Computed values

At the DD-PBE0 on HSE06 geometries level, the N–Al complex (NO–AlZr) in ordered Hf0.5Zr0.5O2 (Pc) (polar orthorhombic phase, Hf and Zr in alternate (001) planes, charge -1, spin 1/2, on the O site with 1 Hf and 2 Zr at a mean 2.11 Å, about C1 symmetry, nucleus: O with 2 Zr at 2.02 to 2.20 Å and 1 Hf at 2.12 Å, 2.7 Å from the atom with the most spin) shows a ¹⁷O isotropic hyperfine coupling constant of -13.1 MHz, a ¹⁷O dipolar hyperfine coupling T (A∥ = a_iso + 2T) of -7.24 MHz, a ¹⁷O nuclear quadrupole coupling e²Qq/h of 1.46 MHz and a spin density integrated over the atom's Voronoi cell of 0.043 electrons.
At the PBEsol on HSE06 geometries level, the H–Ga complex (H_i–Ga_Mg) in magnesium monoxide (charge -1, spin 1/2, about C3v symmetry, nucleus: O with 5 Mg at 2.01 to 2.11 Å and 1 Ga at 2.28 Å, 2.28 Å from the atom with the most spin, mean of 3 alike) (remark: this charge is never the stable one) shows a ¹⁷O isotropic hyperfine coupling constant of -123 MHz, a ¹⁷O dipolar hyperfine coupling T (A∥ = a_iso + 2T) of -11.9 MHz, a ¹⁷O nuclear quadrupole coupling e²Qq/h of -0.75 MHz and a spin density integrated over the atom's Voronoi cell of 0.089 electrons.
At the r²SCAN on HSE06 geometries level, Pd on Al's site in α-Al2O3 (R-3c) (charge -2, spin 1/2, about C1 symmetry, nucleus: O with 3 Al at 1.78 to 1.89 Å and 1 Pd at 2.07 Å, 2.07 Å from the atom with the most spin) (remark: in a test radical the isotropic part was over 25% off the all-electron value) shows a ¹⁷O isotropic hyperfine coupling constant of -44.1 MHz and a ¹⁷O dipolar hyperfine coupling T (A∥ = a_iso + 2T) of -13.3 MHz.
According to DD-PBE0 on HSE06 geometries, the Cu–Zr complex (Cu_i–Zr_Hf) in monoclinic hafnium(IV) oxide (charge +2, spin 1/2, about C1 symmetry, nucleus: O with 1 Cu at 1.90 Å and 3 Hf at 2.14 to 2.20 Å, 1.9 Å from the atom with the most spin, the higher in isotropic coupling's size of 2 such) has a ¹⁷O isotropic hyperfine coupling constant of -32.0 MHz, a ¹⁷O dipolar hyperfine coupling T (A∥ = a_iso + 2T) of -17.0 MHz, a ¹⁷O nuclear quadrupole coupling e²Qq/h of -3.36 MHz and a spin density integrated over the atom's Voronoi cell of 0.093 electrons.
At the HSE06 level, the Mg–C complex (MgZr–CO) in m-zirconium(IV) oxide (charge +1, spin 1/2, on the O site with 3 Zr at a mean 2.09 Å, about C1 symmetry, nucleus: O with 1 C at 1.40 Å and 2 Zr at 2.12 to 2.17 Å, 1.4 Å from the atom with the most spin) (remark: this charge is never the stable one) shows a ¹⁷O isotropic hyperfine coupling constant of -7.36 MHz, a ¹⁷O dipolar hyperfine coupling T (A∥ = a_iso + 2T) of -14.5 MHz, a ¹⁷O nuclear quadrupole coupling e²Qq/h of -6.27 MHz, a η of 0.53, a spin density integrated over the atom's Voronoi cell of 0.089 electrons and a s-orbital spin population in the atom's PAW sphere of 0.001 electrons.